Simulation summary

VMoS2Se2 in C2/m | r2SCAN+rVV10 | E_f: -0.8 eV per atom
Ni2SbAsO8 in Imm2 | LDA (remark: doubtful: it includes the strain energy of another functional's geometry) | E_f: -1.2 eV per atom
Nb3ZrSi2Sn2 in P-6m2 | GGA-PBEsol | E_f: -0.4 eV per atom
FeCo in Pnma | optB88-vdW (remark: doubtful: it includes the strain energy of another functional's geometry) | E_f: 0.1 eV per atom
calcium peroxide in C2/c | LDA (remark: doubtful: it includes the strain energy of another functional's geometry) | E_f: -2.4 eV per atom [measured: CaO2 (CaC2 type, I4/mmm): formation enthalpy -157.5 kcal/mol (298 K)]
Ti3Nb3Pd2 in R32 | HSE (remark: doubtful: it includes the strain energy of another functional's geometry) | E_f: -0.3 eV per atom
HfPt6Al in Amm2 | r²SCAN | E_f: -0.9 eV per atom
Sr2SnI6 in R-3m | rev-vdW-DF2 | E_f: -1.6 eV per atom
Rb2NiBr5 in I4mm | LDA (remark: doubtful: it includes the strain energy of another functional's geometry) | E_f: -1.3 eV per atom
AlGeTe3 in P-31m | LDA (remark: doubtful: it includes the strain energy of another functional's geometry) | E_f: -0.2 eV per atom
ordered Ta0.5Nb0.5W3 in Cmmm | HSE | E_f: -0.1 eV per atom
CaCu2ZnO4 in Pmmm | rev-vdW-DF2 | E_f: -1.4 eV per atom
YCuP2Te6 in P-31c | r2SCAN+D3(BJ) | E_f: -0.3 eV per atom
In4BAs4Sb in R3m | TM (remark: doubtful: it includes the strain energy of another functional's geometry) | E_f: 0.2 eV per atom
NiIr2Cu3 in Pmmm | rMS-RPBEl (remark: doubtful: it includes the strain energy of another functional's geometry) | E_f: 0.1 eV per atom
TiCo3B2 in P6/mmm | HSE (remark: doubtful) | E_f: -0.3 eV per atom
Ni7Ge3Si in P-6m2 | GAM (remark: doubtful: it includes the strain energy of another functional's geometry) | E_f: -0.5 eV per atom
Pb7Sn2 in P-31m | LDA (remark: doubtful: it includes the strain energy of another functional's geometry) | E_f: 0.0 eV per atom
Mg3ScTe4 in Cmmm | PET-OMat-S (machine-learned potential) | E_f: -0.9 eV per atom
ScAgGe2 in P4/nmm | PET-MAD-S 1.6 (machine-learned potential) | E_f: -0.3 eV per atom
Ta2Nb2VN5 in P-6m2 | GGA-PBEsol | E_f: -1.3 eV per atom
MgGa2SnO6 in P-3m1 | MACE-MPA-0+D3(BJ) (machine-learned potential) | E_f: -2.1 eV per atom
Ti2NbSn in Cmcm | vdW-DF3-opt2 (remark: doubtful: it includes the strain energy of another functional's geometry) | E_f: -0.3 eV per atom
Mg4SSe2Te in Ama2 | r²SCAN | E_f: -1.4 eV per atom